HF-mediated Si–O bond scission in the SiO2 model cluster Si(OH)2F-OSi(OH)3 in water (with 3 extra explicit water molecules and 1 M etchant, via an associative route) was studied in ωB97M-V/SMD//B3LYP-D4 (remark: this method missed its lab check), where its gas-phase electronic contribution to the activation free energy at 25 °C equals -43.4 kJ mol⁻¹, its solvation part of ΔG_act (continuum model, T = 25 °C) equals 5.4 kJ mol⁻¹, its zero-point correction to the Gibbs free energy barrier at 25 °C equals 15.1 kJ mol⁻¹, its thermal enthalpy contribution to ΔG‡ at 25 °C equals -5.8 kJ mol⁻¹ and its −TΔS contribution to ΔG‡ at 25 °C equals 65.8 kJ mol⁻¹.

C54 TiSi2(001) roughened by 0.5 monolayer of its own atoms on random lattice sites (mean of 2 samples, 157 Å² surface cell, with a the shortest axis and c the longest) was studied in r2SCAN meta-GGA (remark: not checked against measurements; the bare face reconstructs in this cell), where its fraction of reflected electrons with conserved in-plane wavevector equals 0.33 and its interband reflection probability of electrons equals 0.51.

a single Zn dopant replacing a host atom 2.1 Å under the Ru(0001) surface was studied in rev-vdW-DF2, where its Zn z-coordinate relative to the top atoms of the clean slab (positive towards vacuum) equals -2.09 Å, its deviation of the zinc atom from the regular lattice position equals 0.03 Å, its shortest Zn–Ru distance equals 2.63 Å, its Bader charge on Zn equals 0.32 e and its maximum relaxation distance of any host atom equals 0.03 Å.

Within rev-vdW-DF2, CHCHCHCHC adsorbed on CsCl-type RuSi(110) with Ru/Si termination (remark: the surface itself rearranges) is found to have a closest C(ads)–Si(surf) contact of 1.84 Å, a closest C(ads)–Ru(surf) contact of 2.08 Å, a longest C-C bond length in the adsorbate of 1.44 Å and a longest carbon-hydrogen bond length in the adsorbate of 1.10 Å.

N on O's site in amorphous In-Ga-Zn oxide (In:Ga:Zn = 3:2:1) (at an O site originally bonded to Ga at 1.98 Å, Ga at 2.11 Å, In at 2.12 Å, In at 2.19 Å) was studied in r2SCAN meta-GGA (remark: a learned potential made the glass; not checked against measurements, and a related check on crystals missed; one site in one model), where its reaction energy E_r for occupying the vacant O site from ½N2 (charge state going from 0 to -1, electron chemical potential at the CBM, negative if downhill) equals 0.46 eV and its reaction energy E_r for occupying the vacant O site from ½N2 (charge state going from +2 to -1, electron chemical potential at the CBM, negative if downhill) equals 0.66 eV.

Within r2SCAN meta-GGA, YAlGe (Cmcm) (structure optimized with r2SCAN, axes chosen so that b > c > a) is found to have a mean Fermi velocity v_F of 7.54 ×10⁵ m/s.

Heusler Au2ZrIn (Fm-3m) was studied in r²SCAN + Boltzmann transport with electron-phonon scattering (remark: this method missed its lab check on Hall coefficients for a constant mean free path), where its ordinary low-field Hall coefficient R_H at 295 K (negative for electrons) equals -4.68 ×10⁻¹⁰ m³/C and its 295 K carrier Hall mobility (phonon scattering only) equals 19 cm2/V·s.

CO adsorption on isolated single-layer h-BN without a substrate (associative (non-dissociative) adsorption at 0.74 nm⁻²) was studied in r²SCAN+rVV10, where its surface distortion energy equals 0.00 eV, its adsorbate deformation energy equals 0.00 eV, its interaction energy between the deformed adsorbate and the deformed surface equals -0.12 eV, its change in nonlocal dispersion energy on adsorption equals -0.08 eV, its ΔE_ZPE on adsorption equals 0.01 eV and its top harmonic vibrational wavenumber of the adsorbate equals 2185 cm^-1.

Within r²SCAN+rVV10, the band of the N-H stretch of weakly hydrogen-bonded NH bonded to three Al (one mode per cell) at the reacting site after the step N-H* + HfCl4 → N-HfCl3* + HCl on AlN(10-10) passivated with one NH2 group on every outermost Al and one H atom on every outermost N (computational cell 0.9 nm² in area) (remark: noisy force constants; the product may have lower forms) is found to have an ω_harm of 3337 cm^-1 and a harmonic wavenumber with deuterium substituted for hydrogen of 2436 cm^-1.

Within HSE06 hybrid DFT, O_i in a-In-Ga-Zn-O (In:Ga:Zn = 1:3:2) (site where the defect of charge 0 relaxes into a peroxide species, one O with Ga and Zn neighbors at 1.87 and 2.07 Å, its partner with In neighbors at 2.19 and 2.25 Å) (remark: a learned potential made the glass; not checked against measurements, and a related check on crystals missed; one site in one model) is found to have a (2-/0) charge transition level above the VBM of 1.50 eV.

a single Cu adatom on Ir(110) was studied in r²SCAN+rVV10 (remark: this method missed its lab check on barriers; the program warned about an electronic state; the slab's magnetism may be an artefact), where its lowest hopping diffusion barrier equals 0.654 eV, its hopping diffusion barrier E_hop along the next-easiest direction after the easiest equals 1.261 eV and its E_a for exchange with a surface atom equals 1.310 eV.

An O atom (bonded to 1 In and 3 Ga; to 1 In and 2 Ga without the defect; 3.19 Å from the defect) at interstitial H (charge +1; as a hydroxyl; nearest metals Zn at 2.2 Å, Zn at 2.4 Å, In at 2.5 Å, Ga at 2.7 Å and Ga at 2.8 Å) in non-crystalline InGaZnO4 was studied in r2SCAN meta-GGA (remark: such values missed their lab check; a learned potential made the glass; the sign means little, as η is near 1), where its ¹⁷O quadrupolar coupling constant C_Q equals 2.77 MHz and its electric field gradient asymmetry parameter equals 0.95.

gaseous AlHI2 (10 Pa diluted in 100 Pa N2) was studied in unimolecular rate theory on ωB97M-V//PBE0-D3(BJ) (remark: this method missed its lab check on main-group rates), where its base-10 logarithm of the total one-step unimolecular dissociation rate in s⁻¹ at 100 °C equals -22.6, its base-10 logarithm of the total one-step unimolecular dissociation rate in s⁻¹ at 200 °C equals -15.4, its base-10 logarithm of the total one-step unimolecular dissociation rate in s⁻¹ at 300 °C equals -10.8, its base-10 logarithm of the total one-step unimolecular dissociation rate in s⁻¹ at 400 °C equals -7.6 and its temperature at which the total single-step unimolecular decomposition rate constant reaches 0.01 s⁻¹ equals 710 °C.

An O atom (bonded to 2 In and 1 Ga; 2.97 Å from the defect) at an O vacancy holding two H (charge +2; as one H on metal and a hydroxyl; the missing O was bonded to 1 In and 3 Zn; nearest metals In at 2.0 Å, Zn at 2.1 Å, Zn at 2.3 Å, Zn at 2.8 Å and Zn at 3.1 Å) in amorphous In-Ga-Zn oxide (In:Ga:Zn = 3:1:1) was studied in r2SCAN meta-GGA (remark: not checked against measurements; a learned potential made the glass; without the cell's charged background, about 0.2 eV higher per unit of positive charge; with the core hole its sign may differ), where its initial-state contribution to the O 1s binding energy shift from the average over O atoms in the defect-free film equals -0.54 eV and its initial-state ΔBE(O 1s) vs. the same atom without the defect equals 0.02 eV.

polar orthorhombic (Pca21) ZrO2 with Er on 6.25% of the cation sites and compensating vacancies on 1.56% of the O sites ((111) film at +2% biaxial strain, one quasi-random Zr30Er2O63 cell, single domain, axis 1 the long one and 3 along the polarization as counted from fluorite) was studied in DFT (PBEsol) (remark: not checked against measurements), where its effective thin-film piezoelectric coefficient d33,f (substrate-clamped, along the surface normal) equals 1.75 pm/V.

Within optB88-vdW//rev-vdW-DF2, the reaction Co(CH2CHCH2)(CO)2* → Co(CO)2* + CH2CHCH2* on Co(0001) (remark: the same calculation in rev-vdW-DF2 missed its lab check) is found to have a transition-state energy relative to the adsorbed reactant of 0.49 eV.

Within transition-state theory on r²SCAN+rVV10, Nb_1 on clean TiN(100) (remark: this method missed its lab check on barriers; the program warned about an electronic state) is found to have an adatom hop rate per path along the easy diffusion direction at 25 °C of 270000 s⁻¹, an adatom hop rate per path along the easy diffusion direction at 100 °C of 6.6e+06 s⁻¹, an adatom hop rate per path along the easy diffusion direction at 250 °C of 2.5e+08 s⁻¹ and an adatom hop rate per path along the easy diffusion direction at 400 °C of 1.9e+09 s⁻¹.

Within r²SCAN+rVV10, tetragonal-phase (P4mm) KNbO3(001) with RuO2-terminated SrRuO3(001) top and bottom contacts shorted together (17 cation planes thick, ending in KO, cubic perovskite SrRuO3 strained to fit the film, abrupt single-domain model, planes counted from the interface that the polarization points away from) (remark: not checked against measurements) is found to have a mean QTAIM charge of the cations in cation plane 13 of 0.83 e, a mean QTAIM charge of the cations in cation plane 14 of 2.86 e, a mean QTAIM charge of the cations in cation plane 15 of 0.83 e, a mean QTAIM charge of the cations in cation plane 16 of 2.84 e and a mean QTAIM charge of the cations in cation plane 17 of 0.84 e.

In-site-doped InAs (F-43m) with 2.8×10²⁰ Zn atoms per cm³ (1.56% of that sublattice) (without spin-orbit coupling, r2SCAN+rVV10 cell size and shape kept as before doping, periodically spaced neutral dopants) was studied in r2SCAN meta-GGA (remark: not checked against measurements), where its v_doped/v_undoped (band velocity at the Fermi surface, supercell folding corrected) equals 0.99, its Bloch character of the unfolded band at the Fermi energy equals 98 %, its Zn contribution to the band at the Fermi level equals 0.9 % and its site-projected band weight at the Fermi surface (replaced atom, before doping) equals 0.4 %.

An O atom (bonded to 3 In; 3.21 Å from the defect) at an O vacancy holding one H (charge +1; as H on metal; the missing O was bonded to 2 In and 1 Ga; nearest metals Ga at 2.0 Å, In at 2.4 Å, In at 2.7 Å, In at 3.1 Å and In at 3.3 Å) in In-Ga-Zn oxide (amorphous, 10:1:1 metal atomic ratio) was studied in r2SCAN meta-GGA (remark: not checked against measurements; a learned potential made the glass; without the cell's charged background, about 0.2 eV higher per unit of positive charge; with the core hole its sign may differ), where its initial-state contribution to the O 1s binding energy shift from the average over O atoms in the defect-free film equals -0.11 eV and its initial-state ΔBE(O 1s) vs. the same atom without the defect equals 0.11 eV.

Within RPBE//rev-vdW-DF2, *CH3CCH2 → *CH3CCH + *H on the Ni/Si-terminated NiSi(111) facet is found to have a transition-state energy relative to the adsorbed reactant of 1.42 eV.

The reaction Sn (adatom) + Si (top layer) → Sn (top layer) + Si (adatom) (an adatom's exchange into the top layer) on clean silicon (001) 2×1 surface under an equibiaxial in-plane strain of +3.0% (slab model with a 2.51 nm² lateral cell) was studied in r²SCAN+rVV10, where its ΔE_ZPE of the reaction equals 0.00 eV.

LuZn12 (I4/mmm) (geometry optimized at the r²SCAN level) was studied in HSE06 + Boltzmann transport with a constant relaxation time (remark: the same calculation in r2SCAN missed its lab check on Hall coefficients for a constant mean free path; the mean Hall coefficient's sign depends on the scattering that is assumed), where its low-field ordinary Hall constant at 295 K for a field applied along the a direction (positive if hole-like) equals -2.46 ×10⁻¹⁰ m³/C, its ordinary Hall coefficient R_0 in the low-field limit (T = 295 K, H ∥ c, negative for electrons) equals 1.26 ×10⁻¹⁰ m³/C and its 295 K ordinary Hall coeff. (low field, avg. over directions, − for electrons, + for holes) equals -1.22 ×10⁻¹⁰ m³/C.

The reaction Si-O + H2 → Si-H + H-O of one molecule with one Si-O bond in organosilicate glass (SiCOH) with one methyl group to each Si (modelled as Si22C22O33H66) (at one 1.63 Å bond picked as typical, with the attacked Si bonded to 3 O and 1 C, and the leaving O to 2 Si at an angle of 133° to the bond, in the product) was studied in r²SCAN+rVV10 (remark: the glass is a bond-switching model), where its distance between the attacked Si and the leaving O equals 3.18 Å, its internuclear distance r between the target silicon and the molecule's hydrogen atom that attacks it equals 1.47 Å, its d(H_attacking–H_transferred) equals 2.85 Å and its separation between the departing oxygen and the hydrogen being transferred equals 0.97 Å.

Within ωB97X-D3(BJ), gaseous InCl(NH3) (name: amminechloroindium) is found to have an In-Cl internuclear distance of 2.462 Å, an In-N internuclear distance of 2.706 Å and an angle Cl-In-N of 78 degrees.

Within transition-state theory on optB88-vdW//r²SCAN+rVV10, the reaction O-H* + Si(nPr)(OMe)3 → O-Si(nPr)(OMe)2* + MeOH (Si(nPr)(OMe)3 = trimethoxy(propyl)silane) on methylated amorphous SiO2 with 2.8 × 10¹⁴ Si-CH3/cm² and 1.4 × 10¹⁴ OH/cm² (SiOCH model) (1.45 nm² surface unit cell, gas-phase pressure of 10 Pa) (remark: r2SCAN+rVV10 missed its lab check on sticking probabilities; one patch of a glass that a learned potential made; the saddle covers only part of the step; the slab may have a lower form) is found to have an Arrhenius activation energy of the reaction from the adsorbed state at 250 °C of 1.19 eV, a log10 k_fwd (k_fwd in s⁻¹, adsorbed reactant) at 250 °C of -0.7, a log10 of the back-reaction rate constant in s⁻¹ at 250 °C of -1.8 and a decadic logarithm of the reaction probability per incident molecule at 250 °C of -9.2.

Within RPBE on rescaled rev-vdW-DF2 geometries, the Sn_Si defect 4.2 Å beneath the Si-terminated MnP-type RhSi(011) surface (indices refer to a cell with b < a < c) (remark: the same calculation in rev-vdW-DF2 missed its lab check on pure metals) is found to have a substitution energy referenced to solid α-Sn and solid Si of 1.64 eV.

polar Pca2₁ Hf0.5Zr0.5O2 containing Gd on 6.25% of cation sites together with compensating O-site vacancies on 1.56% of O sites (biaxially strained (-2%) (001) film, single Hf15Zr15Gd2O63 SQS, coherent polarization reversal through the tetragonal structure) was studied in r2SCAN meta-GGA (remark: not checked against measurements), where its ferroelectric switching energy barrier equals 47.6 meV per formula unit, its energy difference between the reversed and initial states at fixed dopant positions equals 24.0 meV per formula unit and its P_sp (half the switching charge along c) equals 52.7 μC/cm2.

The W_Hf defect in m-hafnium oxide (charge state +2, free-carrier scattering neglected, defect concentration 1 × 10²⁰ cm⁻³, directionally averaged) was studied in PBEsol (partly with r²SCAN force constants) + T-matrix and Boltzmann transport (remark: the same calculation in r2SCAN missed its lab check on dopants that give free carriers; the defect's scattering is probably a little low; the change in the bonds probably reaches beyond the atoms calculated; the host's anharmonic force constants fit less well than usual), where its lattice thermal conductivity at room temperature with defect scattering from force-constant changes only equals 12.2 W/m-K.

oxygen vacancy in 2:1:3 amorphous In-Ga-Zn oxide (In:Ga:Zn cation ratio) (realization no. 7 of the 162-atom cell) was studied in DD-PBE0 + transition-state theory with r²SCAN prefactors (remark: a learned potential made the glass; not checked against measurements), where its activation energy E_a for diffusion of the defect with charge +2 between 100 and 400 °C equals 1.43 eV and its log10 of the frequency factor D_0 for diffusion in cm²/s, charge +2, 100–400 °C equals -1.0.

Within r²SCAN+rVV10, an N atom (bonded to N, and to Al and 2 Ni of the surface) of intact adsorbed N2O on bare NiAl(110) surface (at a coverage of 1.08/nm²) (remark: at best metastable, as a reacted form is lower) is found to have an interatomic distance between bonded N atoms of 1.29 Å, a nitrogen–aluminum bond distance to the surface of 1.89 Å, a length of the shortest bond from nitrogen to surface nickel of 1.92 Å, a largest N(adsorbate)–Ni(surface) bond distance of 2.11 Å and a height relative to the topmost heavy atom of the surface before adsorption of 1.0 Å.

Al_Si at the (111) intrinsic stacking fault in silicon carbide (F-43m) (-1 charge state, referenced to the corresponding bulk site on the energetically favored side of the polar fault) was studied in PBEsol on rescaled r²SCAN geometries (VASP) (remark: not checked against measurements; uncertain by about 0.01 eV from the potential step across the fault), where its segregation energy in a hexagonally stacked layer 0.3 Å from the fault centre towards the cation face equals 0.043 eV and its relative energy of the site in a hexagonally stacked layer 2.2 Å from the fault centre towards the anion-terminated face equals -0.030 eV.